Simulation summary

When Li5TaO5 in C2/m is calculated with r2SCANh, the energy of formation is -2.54 eV/atom.
We ran HSEsol on Rb₂CdSnS₄ in I4̄2m and found that its calculated least direct gap is 3.25 eV, its calculated band gap with spin-orbit coupling is 3.21 eV, its density is 4.11 g/cm³ and its energy above competing phases is 16 meV/atom.
When NaNb₃O₆ in Immm is calculated with HSE06, the net moment is 0.00 μB/atom.
We ran r2SCAN+rVV10 on NaInS2 in R-3m and found that its electron mass in the lightest direction is 0.38 mₑ, its electron mass in the heaviest direction is 0.60 mₑ, its electrons' distance to the next band at their edge is 2.57 eV, its electrons' least distance to the next band, among the states near their edge is 2.49 eV, its distance from the electrons' edge to the other spin's is 0.00 eV and its hole mass in the lightest direction is 0.68 mₑ.